DFT results

RPBE run on TiSi2 (Cmcm), rearranged defect that replaces one Ti with B (remark: not checked against measurements) finished: formation energy relative to the most stable B site in the extreme Ti-rich limit, where a native defect has zero formation energy = 3.74 eV, formation energy relative to the most stable B site in the extreme Si-rich limit, where a native defect has zero formation energy = 0.46 eV, formation energy relative to the most stable B site, at the midpoint of the chemical potential range = 2.10 eV